Computed values

- Mg5Rh2Au (Pbam): r2SCAN average volume per atom 16.7 Å³ per atom
- C11H10N2O4 (P-1): r²SCAN+rVV10 average volume per atom 9.6 Å³ per atom
- Ni5Pt (C2/m): r2SCAN average volume per atom 11.5 Å³ per atom
- U2Co3Si (P6_3/mmc): r2SCAN average volume per atom 14.1 Å³ per atom